DD-PBE0 on HSE06 geometries run on 4H-SiC (P63mc), Ga on Si's site next to O on C's site, 4H polytype, charge 0, spin 1/2, on the hexagonal site of Si and the quasi-cubic site of C, about C1 symmetry, nucleus: Si with 4 C at 1.88 to 1.89 Å, 2.9 Å from the atom with the most spin (remark: the isotropic part lacks core polarization) finished: isotropic HFCC of ²⁹Si = -30.5 MHz, silicon-29 dipolar hyperfine coupling constant (A∥ − A_iso)/2 = -1.17 MHz